Simulation summary

Within r2SCAN meta-GGA, a Zn atom (neighbours O at 2.03, 2.06, 2.10, 2.13 and 2.22 Å; H at 1.83 Å; nearest metal Ga at 2.86 Å; 1.83 Å from the defect) at interstitial H (charge 0; as H on metal; nearest metals Zn at 1.7 Å, Zn at 1.8 Å, Ga at 2.9 Å, Zn at 3.4 Å and Zn at 3.5 Å) in InGaZnO4 (amorphous, quench rate = 3 K/ps) (remark: a learned potential made the glass; this form is never the stable one in HSE06) is found to have an atomic s spin population ρs in the PAW sphere of -0.008 electrons, a spin-up minus spin-down p occupancy of the atom's PAW sphere of -0.003 electrons and a d component of the site-projected spin magnetisation (PAW sphere) of 0.064 electrons.